Crystal & Symmetry & Case & Functional & Remark & Result \\
\hline
tetragonal La3FeAl2O9 & P4/mmm, no. 123 & (110) biaxial strain, ε = -1% & DFT-PBEsol & - & lattice parameter a 3.766 Å; lattice parameter c 11.27 Å; density 6.965 g cm⁻³; avg. NN distance r_NN 2.028 Å; shortest Al–neighbor distance in the first coordination shell 1.859 Å; distance from aluminum to the furthest atom in its first coordination sphere 1.883 Å \\
rhombohedral Hf2Mo3N5 & R-3m, no. 166 & - & optB88-vdW & doubtful: it includes the strain energy of another functional's geometry & enthalpy of formation -0.9 eV per atom \\